Compound; Space group; Theory; Bulk modulus [GPa]
Ca2MgNSb; P4/mmm; PBEsol; 68
ordered In0.2Al0.8P0.6As0.4; Imm2, No. 44; PBEsol; 77
Ca3Pd6SnPb2; Immm, No. 71; MACE-MPA-0 (machine-learned potential); 64
Cd6HgSe3Te4; R3m, No. 160; SevenNet-l3i5+D3(BJ) (machine-learned potential); 41